crystal  symmetry  system  theory  isomer shift against NpAl2 (Np) [mm/s]
NpS$_2$Br$_2$  C2/m  237Np Mössbauer spectrum  r2SCAN+rVV10  6